Computed values

bare TiN(100), ordered monolayer of the thiol C6HF5S (R-SH → RS* + ½ H2, R = pentafluorophenyl), 3.74 molecules per nm², 2 per cell; r²SCAN+rVV10 on rev-vdW-DF2 geometries (remark: this kind of calculation missed its lab check; such changes were mostly too negative); work function change upon coating: 2.81 eV
amorphous InZnO_x (In/Zn = 2/1), In atom (bonded to 6 O; to 5 O without the defect; 3.38 Å from the defect) at an O vacancy holding two H (charge +2; as one H on metal and a hydroxyl; the missing O was bonded to 1 In and 2 Zn; nearest metals Zn at 1.7 Å, In at 2.1 Å, Zn at 2.5 Å, In at 3.4 Å and In at 3.5 Å); HSE06 on r²SCAN geometries (remark: such values missed their lab check, which had only other elements; a learned potential made the glass); ¹¹⁵In quadrupolar coupling constant C_Q: -303 MHz
germanium dangling bond with two Si back-bonds and one Ge back-bond near the SiO$_{2}$/Si$_{0.5}$Ge$_{0.5}$(001) interface, Si$_{0.5}$Ge$_{0.5}$ relaxed, 0.5 Å into the Si0.5Ge0.5 from interface 2, total charge +1, reaction: Ge-H → bare Ge + H in a nearby bond; r²SCAN + transition-state theory with a kT/h prefactor (remark: one path at one site in one model; the products have a lower arrangement; the same calculation in HSE06 missed its lab check); log10 of the ZPE-corrected reverse rate constant in s⁻¹ at 125 °C: 7.0; log10 of the ZPE-corrected reverse rate constant in s⁻¹ at 400 °C: 9.6
tetragonal HfSiO$_{4}$ (I4$_{1}$/amd), Ti–vacancy complex (Ti$_{Hf}$–V$_{O}$), charge -1, spin 1/2, about Cs symmetry, nucleus: O with 1 Si at 1.61 Å, 1 Ti at 2.11 Å and 1 Hf at 2.20 Å, 2.11 Å from the atom with the most spin; r²SCAN on HSE06 geometries (remark: in a test radical the isotropic part was over 25% off the all-electron value); ¹⁷O A$_{iso}$: 2.49 MHz; A$_{dip}$(¹⁷O) (A∥ = A$_{iso}$ + 2A_dip): -1.68 MHz
tetragonal Al$_{3}$Ru$_{2}$ (I4/mmm), anti-site disordering, long-range order parameter S = 0.90 (S = 1 fully ordered, S = 0 fully random), ferromagnetic starting moments; GGA-PBEsol (remark: relaxed without spin); N(E$_{F}$): 0.34 states/(eV atom); E − E$_{perfect}$ per atom: 0.082 eV atom⁻¹
polar Pca2₁ phase of ZrO$_{2}$ with 6.25 cat.% Ga and compensating vacancies on 1.56% of O sites, (111) film with ε$_{xx}$ = ε$_{yy}$ = -1% in the film plane, one Zr$_{30}$Ga$_{2}$O$_{63}$ SQS supercell, homogeneous reversal via space group Pbcm, O atoms traversing the cation planes; r²SCAN (remark: not checked against measurements; the polar phase is strongly distorted); polarization reversal barrier: 131.1 meV per formula unit; energy offset of the reversed-polarization state from the starting state, without dopant migration: 9.2 meV per formula unit; spontaneous polarization P$_{s}$ (half the switched charge along c): 76.2 μC/cm²
CH$_{3}$CHCH$_{2}$* → CH$_{2}$CHCH$_{2}$* + H* on Al/Cu-terminated θ-CuAl$_{2}$(101); optB88-vdW//rev-vdW-DF2 (remark: not checked against measurements; the surface itself rearranges); reaction energy at infinite separation of the adsorbed species: 0.04 eV
Si solute at the Σ = 27 (115)[1-10] symmetrical tilt boundary in face-centred cubic Cu, on Cu sites, solute coverage 3.01 atoms/nm²; r²SCAN + Landauer transport (remark: this method missed its lab check on pure metals' clean boundaries; may depend on the cell's size; may not be converged; the boundary changed form in its last relaxation); solute-induced increase in specific grain boundary resistance: 0.153 fΩ m²; specific resistance (resistance × area): 0.274 fΩ m²; mean electron reflectivity: 23.6 %; areal Landauer conductance: 0.8623 ×10¹⁵ S/m²
reactant complex of the gas-phase ligand exchange AlH(CH3)2 + Si(CH3)3(N(CH3)2) → AlH(N(CH3)2)(CH3) + Si(CH3)4, singlet state; PW6B95-D3(BJ)//ωB97X-D3(BJ) (remark: not checked against measurements); H − H(separated reactants) at 298 K: -109.7 kJ mol⁻¹
ScF$_{2}$(H$_{2}$O)–NHSc(OH)$_{2}$(H$_{2}$O) + H2O (aqueous Sc–N cleavage, ScN cluster model), 3 extra explicit H2O, pure water, hydrolysis reaction; ωB97M-V/SMD//B3LYP-D4 (remark: this method missed its lab check; the metal has fewer neighbors than in many solids, so may react far more easily than its film; the metal may hold too few waters; ωB97M-V's barriers on metals are below measured ones; forms with a further bridge, which can be much lower, were left out); Gibbs free energy of activation ΔG‡ at 25 °C for the greatest climb from the reactants or any previously reached minimum: 45.1 kJ mol⁻¹; log10 of the pseudo-first-order Eyring rate constant per bond in s⁻¹ at 25 °C in pure water: 4.9
amorphous In-Ga oxide (In:Ga = 1:2), O atom (neighbours Ga at 1.80 Å (which has 4 O), Ga at 1.92 Å (4 O), In at 2.22 Å (6 O); 3.12 Å from the defect) at an O vacancy (charge 0; the missing O was bonded to 3 Ga; nearest metals Ga at 1.5 Å, Ga at 1.6 Å, Ga at 2.6 Å, In at 3.1 Å and Ga at 3.4 Å); r²SCAN (remark: not checked against measurements; a learned potential made the glass; with the core hole its sign may differ); initial-state O 1s core-level binding energy shift relative to the O average in the defect-free film: -0.08 eV; initial-state oxygen 1s core-electron binding energy minus that of the same atom without the defect: -0.54 eV
amorphous indium gallium zinc oxide with an atomic ratio of In:Ga:Zn = 5:1:6, O atom (bonded to 3 In and 1 Zn; 2.74 Å from the defect) at interstitial H (charge -1; as a hydroxyl; nearest metals Zn at 2.6 Å, In at 2.7 Å, Ga at 2.8 Å, In at 2.9 Å and In at 2.9 Å); r²SCAN (remark: not checked against measurements; a learned potential made the glass; it may ionize in a larger cell; metals trap two of the electrons, and in HSE06 such forms are almost never as stable as charge +1; without the cell's charged background, about 0.2 eV higher per unit of positive charge; with the core hole its sign may differ); initial-state O 1s core-level binding energy shift relative to the O average in the defect-free film: -0.44 eV; initial-state oxygen 1s core-electron binding energy minus that of the same atom without the defect: -0.12 eV
vapor-phase conversion of SiHBr$_{3}$ and AlH$_{3}$ into SiH$_{2}$Br$_{2}$ and AlH$_{2}$Br by exchange of ligands; PBE0-D3(BJ)//ωB97X-D3(BJ) (remark: not checked against measurements); 298 K activation enthalpy for the singlet channel measured from the separated-reactant asymptote: -8.2 kJ mol⁻¹
N diffusion along the coincidence interface of Cu(111) with N-terminated wurtzite AlN(000-1), 13:9 heterointerface supercell, azimuthal angle 13.9°, misfit strain of -2.2% and -2.2% accommodated in AlN; r²SCAN (remark: this method missed its lab check; an idealized interface; the cell's two interfaces act on each other across the thin layer); energy of substitutional N relative to the lowest-energy N configuration there: 0.35 eV; ΔE(N_i) relative to the most stable N state there: 0.00 eV
surface reaction AlBr$_{2}$Cl* → AlBrCl* + Br* on aluminum-terminated D023-ZrAl$_{3}$(110); rev-vdW-DF2; TS Al···Br distance (bond cleavage): 2.95 Å; absolute value of the transition-state imaginary frequency, frozen slab: 48 cm⁻¹; Q$_{ads}$^TS (Bader, net): -1.38 e; ΔE$_{ZPE}$‡ for the forward reaction: -0.01 eV
bixbyite In$_{2}$O$_{3}$, Pb at the In position, In site with C2 symmetry, charge state +1, free-carrier scattering neglected; r²SCAN + T-matrix and Boltzmann transport (remark: this method missed its lab check on dopants that give free carriers; the defect's scattering is probably a little low); κ$_{L}$ at 300 K with 1 × 10¹⁷ defects/cm³: 13.4 W/m-K; κ$_{ph}$ (T = 300 K, n$_{def}$ = 1 × 10¹⁸ cm⁻³): 13.4 W/m-K; lattice heat conductivity for 1 × 10¹⁹ defects per cubic centimeter at 300 K: 13.3 W/m-K; lattice thermal conductivity at 300 K for a defect concentration of 1 × 10²⁰ cm⁻³: 12.3 W/m-K; lattice thermal conductivity κ$_{L}$ (300 K, 1e21 defects/cm³): 8.87 W/m-K